DFT results

crystal  symmetry  case  functional  remark  result
Zn2SnO4 (P4122), with 6.25% of Zn replaced by Mo (1.5 × 10^21 cm^-3)  -  neutral impurity under periodic boundary conditions, site surrounded by 6 O, cell held at the undoped r2SCAN lattice, without spin-orbit coupling  TASK on r²SCAN geometries  the same calculation in HSE06 missed its lab check  calculated Δ(EC − EV) of the pristine host with the same density n of jellium-compensated electrons -0.055 eV; optical gap widening in a charged cell of the undoped host with as many extra electrons and a uniform positive background 1.244 eV; optical mass of the pristine host at the same free-electron density with compensating jellium 0.481 mₑ; unscreened plasma frequency of the undoped host with the same number of electrons in a jellium background 2.10 eV
TiAl  P4/mmm, No. 123  migration of the Ar interstitial, along the easiest direction in the (001) plane, Ar gas at 1 bar, solution kept dilute, compounds not allowed to form  r²SCAN + harmonic transition-state theory  not checked against measurements; run without spin, though r2SCAN would give the crystal moments; reaching this path from the most stable site may cost more  base-10 logarithm of the permeability in atoms per meter per second at 100 °C -116.0; base-10 logarithm of the permeability in atoms per meter per second at 400 °C -57.4; base-10 logarithm of the permeability in atoms per meter per second at 800 °C -30.1